Al1 Cd1 In1 Te4 in I-4; LDA; CBM effective mass: 0.12 m_0
Al4 Co1 in P-1; EAM (force field); volume per atom: 15.4 Å3/atom
Al1 Ga7 S4 Se2 Te2, two-dimensional crystal; GGA-PBEsol (remark: doubtful); electron affinity χ: 4.02 eV
Mo1 S8 V1 W2 in Pmm2, antimony-on-tungsten substitution (Sb<sub>W</sub>) (site 1 of 2), on 1 of 4 sublattice sites; PBE+D3(BJ); substitution energy E<sub>sub</sub>: 5.34 eV